(010) Mg₅VRh₆ surface [Cmmm, no. 65], 6.5 Å thick film
functional: r2SCAN+rVV10
density of states within about 0.2 eV of the Fermi energy: 0.556 states/eV per atom

K2HgTe2 [C2/m], (010) surface, 10.6 Å film
functional: GGA-PBEsol
conduction band minimum below the vacuum level: 3.00 eV

TiMoCN [P-3m1]
functional: HISS+SOC
density of states within about 0.4 eV of the Fermi energy: 0.377 states/eV per atom

(112̄0) Mg₂Sc₂Pt₃ surface [R3̄m, no. 166], 9.1 Å thick film
functional: HISS
remark: doubtful: it includes the strain energy of another functional's geometry
E_surf: 1.35 J m-2